DFT results

r²SCAN+rVV10 gives the reaction OH* + H* → O* + H2(g) (elimination from an adsorbed fragment; the group's H leaves with the other site's H, and its O atom bonds to that site) at two neighbouring top atoms (Al-OH and Al-H) on (0001) surface of AlN, hydrogen-terminated away from the reaction site (H on three top atoms in four, 1.00 nm² cell) (remark: the surface rearranged as it relaxed) a QTAIM (Bader) charge of the reacting Al atom at the transition state of 2.50 e and a QTAIM (Bader) charge of the reacting O atom at the transition state of -1.59 e.

r²SCAN+rVV10 predicts that the ligand transfer O* + COF2 → O-COF* + F*, which hands F to a top Al atom (originally bonded to 3 O) on bare amorphous Al2O3 (1.11 nm² cell) (remark: one patch of a glass that a learned potential made; the saddle covers only a later part of the step) has a TS Bader partial charge on the reacting Al atom of 2.57 e, a TS Bader partial charge on the reacting O atom of -1.45 e, a TS Bader partial charge on the reacting C atom of 2.35 e and a TS Bader partial charge on the reacting F atom of -0.68 e.